Crystal & Symmetry & System & Method & Electronic DOS in a window of about ±0.4 eV centered on the Fermi energy [states/eV per atom] \\
\hline
Al4CoRu & #166 & Ge-for-Al substitution (4-fold site), 6.25% Ge doping & WC & 0.528 \\